Task: estimate the r2SCAN result for CaGa2S4 (P21/c).
Answer: m*_DOS (electrons) 1.2 m_e, conduction band effective density of states N_c at 300 K 3.2e+19 cm^-3, energy separation between the two lowest conduction bands 0.00 eV, hole effective mass m_h* 3.3 m_e, m_dh* 3.3 m_e and effective density of states for holes at T = 300 K 1.5e+20 cm^-3

Q: What does r2SCAN+rVV10 give for TlAcSeS (R3m)?
A: The m*_DOS (electrons) is 3.8 m_e, the conduction band effective density of states N_c at 300 K is 1.8e+20 cm^-3, the energy separation between the two lowest conduction bands is 0.33 eV, the hole effective mass m_h* is 0.41 m_e, the m_dh* is 0.41 m_e and the effective density of states for holes at T = 300 K is 6.5e+18 cm^-3.